Vacancy-mediated migration of Ga in RuAl (ruthenium monoaluminide) (space group Pm-3m) (on Al's site, paired with a vacancy of Al) was studied in PBEsol on r²SCAN geometries (remark: not checked against measurements; a structure wasn't relaxed in its final electronic state; an upper bound; activation energies built on it missed their lab check), where its migration barrier (in all three dimensions) equals 3.24 eV and its top of the highest hop in which the guest moves (above the lowest guest-vacancy pair) equals 2.97 eV.
Within optB86b-vdW on r²SCAN geometries, vacancy-mediated migration of Sb in AlMo3 (space group Pm-3n) (starting from Sb on Mo's site and a vacancy of Mo, whose lowest pair has Sb moved to Al's site) (remark: not checked against measurements; an upper bound; activation energies built on it missed their lab check) is found to have a migration barrier (in all three dimensions) of 3.62 eV and a top of the highest hop in which the guest moves (above the lowest guest-vacancy pair) of 1.91 eV.
Within RPBE, diffusion of the pair of substitutional Mg and a vacancy on Cu sites along the Σ5 (310)[001] symmetric tilt grain boundary in θ-CuAl2 (remark: not checked against measurements; the defect's lowest form includes an antisite, and might come apart; a path might leave an antisite behind; a lower path may exist) is found to have a migration barrier (along [001]) of 1.38 eV, a migration barrier (along [1-30]) of 2.23 eV, a migration barrier in the easiest direction minus the bulk's of 0.44 eV and a migration barrier in the easiest direction minus the bulk's, plus the segregation energy of -0.03 eV.
Within RPBE on r²SCAN geometries, Sb migration by the interstitial mechanism in TiSi2 (space group Cmcm) (axes a < c < b) (remark: not checked against measurements) is found to have a migration barrier (along [001]) of 2.22 eV, a migration barrier (within the (010) plane) of 2.29 eV, a upper bound on the migration barrier (in all three dimensions) of 3.60 eV and a solution energy at the highest saddle (against bulk Sb) of 8.16 eV.
diffusion of the pair of substitutional Ti and a vacancy on Si sites along the (211) twin boundary in C11b MoSi2 was studied in DFT (PBEsol) (remark: not checked against measurements), where its migration barrier (along [1-20]) equals 2.98 eV, its migration barrier (along [21-5]) equals 3.18 eV and its migration barrier in the easiest direction minus the bulk's equals 1.86 eV.
Sn diffusing interstitially in TiB2 (titanium diboride) (space group P6/mmm) was studied in PBEsol on r²SCAN geometries (remark: not checked against measurements; a lower path may be missing), where its migration barrier (within the (001) plane) equals 3.60 eV, its upper bound on the migration barrier (in all three dimensions) equals 4.63 eV and its migration barrier as a true interstitial, never resting on a host atom's site equals 4.81 eV.
Vacancy-mediated migration of Sb in RuSi (ruthenium monosilicide) (space group Pm-3m) (starting from Sb on Ru's site and a vacancy of Ru, whose lowest pair has Sb moved to Si's site) was studied in DFT (r2SCAN) (remark: not checked against measurements; an upper bound; activation energies built on it missed their lab check), where its migration barrier (in all three dimensions) equals 3.21 eV and its top of the highest hop in which the guest moves (above the lowest guest-vacancy pair) equals 1.16 eV.
diffusion of the pair of substitutional P and a vacancy on Al sites in bulk L12 Al3Sc was studied in RPBE (remark: not checked against measurements), where its migration barrier equals 1.08 eV.
Within RPBE on r²SCAN geometries, Zn migration by the interstitial mechanism in Ta (space group Im-3m) (remark: not checked against measurements; activation energies built on it missed their lab check) is found to have a migration barrier (in all three dimensions) of 0.22 eV.
Within DFT (PBEsol), diffusion of the pair of substitutional B and a vacancy on Si sites along the (114)[1-10] symmetric tilt grain boundary in C11b WSi2 (remark: not checked against measurements) is found to have a migration barrier (along [1-10]) of 1.26 eV, a migration barrier (along [22-1]) of 2.63 eV, a migration barrier in the easiest direction minus the bulk's of 0.57 eV and a migration barrier in the easiest direction minus the bulk's, plus the segregation energy of -2.42 eV.
Si migration by the vacancy mechanism in HfC (space group Fm-3m) (on Hf's site, paired with a vacancy of Hf) was studied in RPBE on r²SCAN geometries (remark: not checked against measurements; a lower path may be missing; activation energies built on it missed their lab check), where its migration barrier (in all three dimensions) equals 4.10 eV and its top of the highest hop in which the guest moves (above the lowest guest-vacancy pair) equals 2.10 eV.
Vacancy-mediated Cd diffusion on the Ca sublattice in CaF2 (calcium difluoride) (space group Fm-3m) (path: the lowest for long-range travel, charge -2) was studied in hybrid DFT (HSE06) (remark: not checked against measurements), where its migration barrier equals 2.01 eV.
Bi diffusing interstitially in Ta5N6 (space group P63/mcm) was studied in optB86b-vdW on r²SCAN geometries (remark: not checked against measurements; a lower path may be missing; may be a little too low, as the path may rely on the cell's periodic images), where its migration barrier (within the (001) plane) equals 3.28 eV, its upper bound on the migration barrier (in all three dimensions) equals 6.93 eV, its solution energy at the highest saddle (against bulk Bi) equals 10.83 eV and its migration barrier as a true interstitial, never resting on a host atom's site equals 13.28 eV.
Within RPBE on r²SCAN geometries, Ta diffusing interstitially in Ni3Si (trinickel silicide) (space group Pm-3m) (remark: not checked against measurements; a lower, disordered structure isn't counted) is found to have a migration barrier (in all three dimensions) of 1.87 eV and a solution energy at the highest saddle (against bulk Ta) of 5.31 eV.
Within optB86b-vdW on r²SCAN geometries, vacancy-mediated migration of Fe in NiSi2 (nickel disilicide) (space group Fm-3m) (on Ni's site, paired with a vacancy of Ni) (remark: not checked against measurements; activation energies built on it missed their lab check) is found to have a migration barrier (in all three dimensions) of 4.16 eV and a top of the highest hop in which the guest moves (above the lowest guest-vacancy pair) of 4.16 eV.
diffusion of the interstitial C in bulk CoSi2 was studied in DFT (r2SCAN) (remark: this method missed its lab check; the defect's lowest form includes an antisite, and might come apart; some host atoms leave their sites in the lowest form), where its migration barrier equals 1.52 eV.
Vacancy-mediated migration of Ni in AlOs (space group Pm-3m) (on Al's site, paired with a vacancy of Al) was studied in optB86b-vdW on r²SCAN geometries (remark: not checked against measurements; an upper bound; activation energies built on it missed their lab check), where its migration barrier (in all three dimensions) equals 3.64 eV and its top of the highest hop in which the guest moves (above the lowest guest-vacancy pair) equals 1.64 eV.
Within DFT (r2SCAN), Mg diffusing interstitially in ZrC (zirconium monocarbide) (space group Fm-3m) (remark: not checked against measurements) is found to have a migration barrier (in all three dimensions) of 1.54 eV and a solution energy at the highest saddle (against bulk Mg) of 8.26 eV.
Ni diffusing interstitially in TaN (tantalum mononitride) (space group P-62m) was studied in RPBE on r²SCAN geometries (remark: not checked against measurements), where its migration barrier (along [001]) equals 1.70 eV and its migration barrier (in all three dimensions) equals 2.59 eV.
Within DFT (PBEsol), diffusion of the pair of substitutional Cl and a vacancy on Al sites along the coincidence interface of Al3Sc(111) with Ru(0001) (matched at 3:13 surface cells, rotated by 16.1°, Ru strained by 2.7% and 2.7%) (remark: the same calculation in r2SCAN missed its lab check; an idealized interface) is found to have a migration barrier (along [10-1]) of 1.88 eV, a migration barrier (along [-12-1]) of 1.88 eV, a migration barrier in the easiest direction minus the bulk's of 0.37 eV and a migration barrier in the easiest direction minus the bulk's, plus the segregation energy of -0.58 eV.
Vacancy-mediated migration of vanadium in MoC (molybdenum monocarbide) (space group P-6m2) (on Mo's site, paired with a vacancy of Mo) was studied in PBEsol on r²SCAN geometries (remark: not checked against measurements; activation energies built on it missed their lab check), where its migration barrier (within the (001) plane) equals 3.03 eV, its upper bound on the migration barrier (in all three dimensions) equals 3.45 eV and its top of the highest hop in which the guest moves (above the lowest guest-vacancy pair) equals 2.45 eV.
Within optB86b-vdW on r²SCAN geometries, Ge diffusing interstitially in NbC (niobium(IV) carbide) (space group Fm-3m) (remark: not checked against measurements) is found to have a migration barrier (in all three dimensions) of 3.49 eV, a solution energy at the highest saddle (against bulk Ge) of 11.17 eV, an energy of the true interstitial above the lowest form, where it takes a host atom's site of 1.20 eV and a migration barrier as a true interstitial, never resting on a host atom's site of 2.28 eV.
Re migration by the vacancy mechanism in Ti3SiC2 (space group P63/mmc) (on Si's site, paired with a vacancy of Si) was studied in PBEsol on r²SCAN geometries (remark: not checked against measurements; activation energies built on it missed their lab check), where its migration barrier (within the (001) plane) equals 0.86 eV and its top of the highest hop in which the guest moves (above the lowest guest-vacancy pair) equals 0.86 eV.
Within PBEsol on r²SCAN geometries, Na migration by the vacancy mechanism in NbN (space group P-6m2) (on Nb's site, paired with a vacancy of Nb) (remark: not checked against measurements; a structure wasn't relaxed in its final electronic state; activation energies built on it missed their lab check) is found to have a migration barrier (within the (001) plane) of 2.63 eV, a upper bound on the migration barrier (in all three dimensions) of 3.79 eV and a top of the highest hop in which the guest moves (above the lowest guest-vacancy pair) of 0.69 eV.